First-principles data

formula & system & method & remark & result \\
\hline
TS of the protolysis SiH2Cl2(g) + HCOOH(g) → SiHCl2OCHO(g) + H2(g) & singlet path & ωB97X-D3(BJ) & - & Si-H distance (breaking bond) 1.64 Å; Si-H Mayer bond order (breaking bond) 0.55; H-O distance (breaking bond) 1.19 Å; H-O Mayer bond order (breaking bond) 0.49; Si-O distance (forming bond) 1.81 Å; Si-O Mayer bond order (forming bond) 0.80 \\
vanadium on Mo's site beside an adatom of H in free-standing monolayer 2H-MoTe2 & - & r2SCAN+rVV10+SOC & the same atoms are lower as another defect; such values missed their lab check & transition level above valence band (0/-1) 1.16 eV; transition level below conduction band (0/-1) -0.12 eV; transition level relative to the vacuum level (0/-1) -3.79 eV; transition level above valence band (-1/-2) 1.73 eV; transition level below conduction band (-1/-2) -0.69 eV; transition level relative to the vacuum level (-1/-2) -3.22 eV \\
hydrogen at the coincidence-lattice interface between Cu(111) and the Al-terminated (0001) face of wurtzite-structure AlN & one solute atom per 0.72 nm², matched at 13:9 surface cells, rotated by 13.9°, AlN strained by -2.2% and -2.2% & r2SCAN & this method missed its lab check; an idealized interface, with no sites tried inside the AlN; the conductor would break within itself first; includes a transfer of charge that parted faces wouldn't have & Rice-Wang change in the work of separation per solute atom (negative if embrittling) (solute on the AlN fracture surface) -1.05 eV; change in the work of separation per area (solute on the AlN fracture surface) -0.23 J/m² \\
single Hf atom on freestanding 1H-WS2 monolayer with an S divacancy formed by removing the top and bottom S atoms of one column & - & rev-vdW-DF2 on r2SCAN+rVV10 geometries & the same calculation in r2SCAN+rVV10 missed its lab check & binding energy (at its deepest site, against the free atom, positive if bound) 5.62 eV; energy relative to the free atom (at the transition state for passing through) -0.42 eV; energy relative to an adatom on the pristine sheet (at its deepest site) -3.60 eV; energy relative to an adatom on the pristine sheet (at the transition state for passing through) 1.60 eV \\